Pb2SnGeF8 [#99]; rVV10; harmonic mean of the directional hole effective masses 3.413 m0
RbAgI2 [#164]; PBE+D3(BJ); harmonic mean of the directional hole effective masses 0.838 m0
InGa2N3 [#193]; LDA; harmonic mean of the directional hole effective masses 3.875 m0
BaSnHf2O6 [#123], under 5 GPa; PBE (remark: doubtful); harmonic mean of the directional hole effective masses 0.882 m0
ScNiAs [#216]; WC; harmonic mean of the directional hole effective masses 0.298 m0
CdZn2S3 [#156]; RPBE; harmonic mean of the directional hole effective masses 0.529 m0
Zn3S2Se [#146]; r2SCAN; harmonic mean of the directional hole effective masses 0.425 m0
SrZrO3 [#221], lattice parameters set to SrTiO3 values; revTPSS; harmonic mean of the directional hole effective masses 0.569 m0
Ba2YInSe5 [Cmc21], +0.5% biaxial strain in the (001) plane; LDA; harmonic mean of the directional hole effective masses 0.476 m0
LaScAl2O6 [#155]; PBE; harmonic mean of the directional hole effective masses 0.975 m0
B4 MgO, +1.8% [1-100]/[0001] shear strain; PBE; harmonic mean of the directional hole effective masses 1.019 m0; elastic strain energy 0.720 meV/atom; shearing stress 1.055 GPa
LiBiTiSnO6 [R3], +2.25% uniaxial strain along [11-20]; PBE (remark: doubtful); harmonic mean of the directional hole effective masses 2.447 m0
SnSi4Ge5 [I-4], +0.5% uniaxial strain along [001]; optB86b-vdW; harmonic mean of the directional hole effective masses 0.126 m0
ScNbO4 [#115]; PBEsol; harmonic mean of the directional hole effective masses 1.246 m0
TeBr2 [#136]; r2SCAN+D4; harmonic mean of the directional hole effective masses 1.122 m0
Ge4SSe3 [#6]; LDA; harmonic mean of the directional hole effective masses 0.354 m0
Mn2SiMoO7 [#8]; PBEsol+U; harmonic mean of the directional hole effective masses 1.454 m0; maximum atom-resolved spin moment 4.538 μ_B
BaNa2S2 [#164]; PBE; harmonic mean of the directional hole effective masses 0.959 m0
K3TaNb2O9 [#8], +2% biaxial strain parallel to (100); PBEsol (remark: doubtful); harmonic mean of the directional hole effective masses 1.772 m0
NaLiLa2Hf4O12 [P1]; PBEsol; harmonic mean of the directional hole effective masses 2.324 m0
ZnCdSeTe [#25], uniaxially strained by +2% along [010], zero transverse strain; PBEsol; harmonic mean of the directional hole effective masses 0.141 m0; elastic strain energy 2.615 meV/atom; uniaxial stress (tension positive) 1.607 GPa
Sc4In3N7 [#12], ε_[010] = +1%, uniaxial; optB88-vdW; harmonic mean of the directional hole effective masses 0.462 m0
GaAlPSb [#24], +3.6% [100]/[001] shear strain; PBE; harmonic mean of the directional hole effective masses 0.150 m0; elastic strain energy 4.608 meV/atom; shearing stress 1.626 GPa
Y2InGaN4 [#160]; revTPSS; harmonic mean of the directional hole effective masses 0.629 m0